Relaxed structures from a DFT study of CH2CHCHC adsorbed on Si-terminated HfSi(210) (axes b < c < a)

They can include metastable forms and reference structures, such as a clean host or a free molecule. Learned potentials proposed many of the starting structures, and made any amorphous part.

A slab (C4H4Hf24Si24), relaxed in rev-vdW-DF2 with the first 20 atoms held:
56
Lattice="11.48 0 0 -4.7718 9.3161 0 0 0 22.5" pbc="T T F"
Si 0.788 1.233 6
Si 4.815 4.577 6
Si -1.598 5.891 6
Si 2.429 9.235 6
Hf 9.566 1.217 6.156
Hf 3.223 2.393 6.156
Hf 7.18 5.875 6.156
Hf 0.837 7.051 6.156
Hf 6.514 2.595 6.669
Hf 0.172 3.771 6.669
Hf 4.129 7.253 6.669
Hf -2.214 8.428 6.669
Si 4.923 0.411 6.825
Si 8.95 3.754 6.825
Si 2.537 5.069 6.825
Si 6.564 8.412 6.825
Si 2.329 3.303 8.543
Si 7.395 4.618 8.543
Si -0.057 7.961 8.543
Si 5.009 9.276 8.543
Hf 2.308 9.274 8.747
Hf 0.729 1.104 8.753
Hf 4.687 4.616 8.752
Hf -1.646 5.766 8.762
Hf 4.035 1.352 9.239
Hf 9.186 2.488 9.227
Hf 1.646 5.995 9.234
Hf 6.803 7.152 9.239
Si 6.46 2.527 9.347
Si 0.079 3.765 9.342
Si 4.072 7.18 9.394
Si -2.299 8.438 9.36
Hf 2.25 3.363 11.181
Hf 7.427 4.487 11.176
Hf -0.127 8.013 11.175
Si -0.151 2.116 11.268
Si 4.969 3.34 11.348
Si -2.458 6.726 11.304
Si 2.549 7.979 11.287
Hf 5.011 9.139 11.279
Hf 6.752 1.25 11.614
Hf -0.788 4.731 11.629
Hf 1.565 0.075 11.722
Hf 4.335 5.909 11.794
Si 1.575 5.878 12.049
Si 6.768 7.028 11.98
Si 4.011 1.218 12.061
Si 9.059 2.528 12.051
C 6.688 8.653 12.988
C 5.488 8.849 13.719
C 4.467 7.9 14.016
H 10.085 0.533 14.14
C 4.541 6.477 14.092
H 5.519 6.042 14.325
H 3.517 8.345 14.337
H 3.712 6.001 14.624

A slab (C4H4Hf24Si24), relaxed in rev-vdW-DF2 with the first 20 atoms held:
56
Lattice="11.48 0 0 -4.7718 9.3161 0 0 0 22.5" pbc="T T F"
Si 0.788 1.233 6
Si 4.815 4.577 6
Si -1.598 5.891 6
Si 2.429 9.235 6
Hf 9.566 1.217 6.156
Hf 3.223 2.393 6.156
Hf 7.18 5.875 6.156
Hf 0.837 7.051 6.156
Hf 6.514 2.595 6.669
Hf 0.172 3.771 6.669
Hf 4.129 7.253 6.669
Hf -2.214 8.428 6.669
Si 4.923 0.411 6.825
Si 8.95 3.754 6.825
Si 2.537 5.069 6.825
Si 6.564 8.412 6.825
Si 2.329 3.303 8.543
Si 7.395 4.618 8.543
Si -0.057 7.961 8.543
Si 5.009 9.276 8.543
Hf -1.637 5.758 8.736
Hf 2.3 9.29 8.721
Hf 0.736 1.103 8.767
Hf 4.686 4.628 8.753
Hf 4.027 1.338 9.236
Hf 9.184 2.479 9.246
Hf 1.638 5.994 9.223
Hf 6.793 7.134 9.247
Si 6.443 2.538 9.335
Si 0.077 3.751 9.346
Si -2.314 8.412 9.343
Si 4.062 7.188 9.379
Hf 2.231 3.355 11.188
Hf -0.141 8.023 11.173
Si 2.49 8.007 11.204
Si 4.935 3.321 11.281
Hf 7.386 4.525 11.271
Si -2.446 6.726 11.256
Hf 4.949 9.146 11.275
Si -0.155 2.057 11.354
Hf 1.636 0.115 11.623
Hf 6.731 1.259 11.59
Hf -0.763 4.727 11.632
Hf 4.355 5.99 11.751
Si 6.83 7.275 12.046
Si 4.01 1.21 12.062
Si 9.044 2.524 12.069
Si 1.592 5.888 12.059
C 6.415 5.676 12.897
C 4.415 7.82 13.564
H 5.333 8.421 13.736
H 3.515 8.381 13.832
C 5.41 5.515 13.886
C 4.42 6.49 14.145
H 5.268 4.529 14.346
H 3.579 6.208 14.783

A slab (C4H4Hf24Si24), relaxed in rev-vdW-DF2 with the first 20 atoms held:
56
Lattice="11.48 0 0 -4.7718 9.3161 0 0 0 22.5" pbc="T T F"
Si 0.788 1.233 6
Si 4.815 4.577 6
Si -1.598 5.891 6
Si 2.429 9.235 6
Hf 9.566 1.217 6.156
Hf 3.223 2.393 6.156
Hf 7.18 5.875 6.156
Hf 0.837 7.051 6.156
Hf 6.514 2.595 6.669
Hf 0.172 3.771 6.669
Hf 4.129 7.253 6.669
Hf -2.214 8.428 6.669
Si 4.923 0.411 6.825
Si 8.95 3.754 6.825
Si 2.537 5.069 6.825
Si 6.564 8.412 6.825
Si 2.329 3.303 8.543
Si 7.395 4.618 8.543
Si -0.057 7.961 8.543
Si 5.009 9.276 8.543
Hf 2.302 9.286 8.731
Hf 0.74 1.115 8.756
Hf 4.697 4.597 8.76
Hf -1.637 5.769 8.755
Hf 4.029 1.347 9.223
Hf 9.174 2.485 9.25
Hf 1.641 5.989 9.246
Hf 6.804 7.148 9.251
Si 4.079 7.173 9.336
Si -2.303 8.425 9.336
Si 6.463 2.512 9.431
Si 0.071 3.765 9.387
Hf 2.26 3.32 11.161
Hf 7.392 4.534 11.195
Hf -0.111 7.987 11.228
Si 2.652 7.962 11.169
Hf 5.035 9.207 11.178
Si -2.556 6.76 11.27
Si -0.139 2.105 11.364
Si 4.986 3.305 11.37
Hf 1.588 0.102 11.605
Hf 4.443 5.903 11.607
Hf -0.736 4.833 11.77
Hf 6.716 1.144 11.876
Si 3.934 1.228 11.991
Si 9.047 2.546 12.071
Si 1.792 5.803 12.095
Si 6.684 7.223 12.077
C 0.219 6.432 12.968
C 0.246 7.678 13.663
H 2.36 7.942 13.685
C 1.423 8.504 13.796
C 6.352 0.535 14.202
H -0.661 8.022 14.179
H 5.484 1.088 14.575
H 7.303 0.785 14.684

A slab (C4H4Hf24Si24), relaxed in rev-vdW-DF2 with the first 20 atoms held:
56
Lattice="11.48 0 0 -4.7718 9.3161 0 0 0 22.5" pbc="T T F"
Si 0.788 1.233 6
Si 4.815 4.577 6
Si -1.598 5.891 6
Si 2.429 9.235 6
Hf 9.566 1.217 6.156
Hf 3.223 2.393 6.156
Hf 7.18 5.875 6.156
Hf 0.837 7.051 6.156
Hf 6.514 2.595 6.669
Hf 0.172 3.771 6.669
Hf 4.129 7.253 6.669
Hf -2.214 8.428 6.669
Si 4.923 0.411 6.825
Si 8.95 3.754 6.825
Si 2.537 5.069 6.825
Si 6.564 8.412 6.825
Si 2.329 3.303 8.543
Si 7.395 4.618 8.543
Si -0.057 7.961 8.543
Si 5.009 9.276 8.543
Hf 0.751 1.101 8.746
Hf 4.687 4.62 8.749
Hf 2.31 9.293 8.724
Hf -1.64 5.761 8.76
Hf 4.027 1.352 9.24
Hf 1.64 5.987 9.227
Hf 6.806 7.13 9.231
Hf 9.17 2.484 9.294
Si -2.304 8.421 9.339
Si 6.454 2.543 9.372
Si 0.072 3.743 9.358
Si 4.076 7.177 9.385
Hf 2.261 3.375 11.178
Hf 7.387 4.552 11.19
Hf -0.152 8.027 11.172
Si 2.509 7.962 11.168
Hf 4.968 9.199 11.242
Si -0.101 2.094 11.303
Si -2.494 6.744 11.336
Si 4.949 3.394 11.381
Hf 1.622 0.113 11.611
Hf -0.766 4.763 11.637
Hf 6.778 1.265 11.693
Hf 4.373 6.017 11.848
Si 1.588 5.885 12.039
Si 6.754 7.217 11.992
Si 4.002 1.235 12.065
Si 9.098 2.639 12.213
C 8.568 0.984 12.943
H 2.807 8.005 13.738
C 4.502 9.292 13.667
C 3.896 7.998 13.864
H 10.246 0.165 14.14
C 4.45 6.765 14.25
H 5.48 6.719 14.611
H 3.765 6.029 14.685

A slab (C4H4Hf24Si24), relaxed in rev-vdW-DF2 with the first 20 atoms held:
56
Lattice="11.48 0 0 -4.7718 9.3161 0 0 0 22.5" pbc="T T F"
Si 0.788 1.233 6
Si 4.815 4.577 6
Si -1.598 5.891 6
Si 2.429 9.235 6
Hf 9.566 1.217 6.156
Hf 3.223 2.393 6.156
Hf 7.18 5.875 6.156
Hf 0.837 7.051 6.156
Hf 6.514 2.595 6.669
Hf 0.172 3.771 6.669
Hf 4.129 7.253 6.669
Hf -2.214 8.428 6.669
Si 4.923 0.411 6.825
Si 8.95 3.754 6.825
Si 2.537 5.069 6.825
Si 6.564 8.412 6.825
Si 2.329 3.303 8.543
Si 7.395 4.618 8.543
Si -0.057 7.961 8.543
Si 5.009 9.276 8.543
Hf 2.3 9.274 8.729
Hf 0.742 1.109 8.773
Hf 4.691 4.595 8.759
Hf -1.632 5.763 8.753
Hf 9.173 2.478 9.247
Hf 1.637 5.977 9.248
Hf 4.054 1.33 9.288
Si 4.083 7.157 9.33
Hf 6.804 7.152 9.251
Si -2.3 8.421 9.338
Si 6.465 2.518 9.376
Si 0.068 3.754 9.38
Si 2.657 7.923 11.137
Hf 2.221 3.349 11.182
Hf 7.374 4.525 11.189
Si -2.576 6.739 11.245
Hf -0.118 7.979 11.213
Hf 5.015 9.185 11.187
Si 4.953 3.336 11.283
Si -0.146 2.078 11.392
Hf 1.575 0.066 11.62
Hf 4.406 5.903 11.625
Hf 6.696 1.163 11.669
Hf -0.759 4.792 11.758
Si 3.89 1.264 12.136
Si 9.008 2.519 12.061
Si 1.751 5.839 12.135
Si 6.665 7.204 12.079
C 0.134 6.435 12.952
C 0.845 8.833 13.4
C -0.055 7.705 13.568
H 1.905 8.623 13.642
C 5.118 0.923 13.676
H 5.959 1.663 13.804
H -0.994 7.891 14.111
H 4.559 1.054 14.618
